4Ha-TaSe₂, Sr replacing Ta (SrTa) (site 3 of 3), substituted fraction x = 1/16 by optPBE-vdW (remark: doubtful: it includes the strain energy of another functional's geometry) → substitution energy E_sub 1.5 eV
tetragonal HfCrN in P4/nmm, #129, Mn replacing Cr (MnCr), substituted fraction x = 1/8 by DFT-PBEsol → substitution energy E_sub 0.0 eV
YIr2O6 in P-31m by DFT-r2SCAN (remark: not the ground state) → average volume per atom 12 A^3/atom
cubic MgPtAs in F4̄3m, #216, neutral Mg vacancy (VMg), pure-element reservoirs, 48-atom supercell by PBEsol+SOC (remark: doubtful: it includes the strain energy of another functional's geometry) → E_f 1.1 eV
monoclinic Ca₂Pt₂In₃Sn in Cm, #8 by DFT-PBEsol → B0 79 GPa
rhombohedral ordered IrSbTe₀.₂₅S₀.₇₅ in R3, #146 by TASK → directionally averaged hole effective mass (harmonic mean) 0.434 m_0
rhombohedral TiPt₂Al₄(112̄0) in R3̄m, #166, d_slab = 10.7 Å by DFT-r2SCAN (remark: doubtful) → DOS near EF (about ±0.2 eV) 0.402 states/eV per atom, highest spin magnetic moment among all atomic sites 0.825 Bohr magnetons, electron spin polarization in an energy window around EF 8.97 %
tetragonal CaNi₄AsP₂ in P4/mmm, #123, Se replacing P (SeP), substituted fraction x = 1/8 by DFT-r2SCAN → DOS near EF (about ±0.4 eV) 0.575 states/eV per atom
Cd7SSe2Te4 in Cm by DFT-r2SCAN → unit-cell parameter a 32.09 Å, unit cell dimension b 4.486 Å, cell length c 6.304 Å
rhombohedral ordered GeHf₀.₅Ti₀.₅O₃ in R3m, #160 by MACE-MPA-0 (machine-learned potential) → average volume per atom 14 A^3/atom
Sc4P3S in Cmmm by r2SCAN+SOC → DOS near EF (about ±0.4 eV) 0.238 states/eV per atom
CoNiCu2 in P3m1, (11-20) surface, 5.0 Å film by DFT-PBEsol → total magnetic moment per atom 0.6 μB/atom
monoclinic HfNbSn₂S₈ in Pm, #6, isolated sheet, number of layers: 1 by HSE06+D3(BJ) → DOS near EF (about ±0.2 eV) 0.304 states/eV per atom
Cd4HgSe5 in I-4m2, (100) surface, 4.3 Å film by DFT-HSE06 → electron affinity (EA) 3.7 eV
Pd8AuSn6 in R-3, Zn substituting for Pd (12-fold site), 1 in 16 by MS1 (remark: doubtful: it includes the strain energy of another functional's geometry) → substitution energy E_sub -0.1 eV
Nb4FeP in P4/mcc, Ta substituting for Nb, 1 in 16 by DFT-HSE06 → substitution energy E_sub -0.1 eV